Computed values

Formula	Symmetry	System	Method	Ionization energy [eV]
ordered Mg₀.₂₅Hg₀.₇₅Te(210) slab	#215	terminated by half a plane of Hg, with half a plane of Te, Mg (out of MgHg) and 2 Te beneath, from the bulk band edges	r2SCAN+rVV10	5.12